Simulation summary

adatom on Co(0001), reaction CoCl2(CO)* + CO(g) → CoCl2(CO)2* at the added Co atom (originally bonded to 3 Co), 1.31 nm² cell; RPBE//r2SCAN+rVV10 (remark: not checked against measurements; a state may be metastable); reaction energy of the ligand uptake step -0.87 eV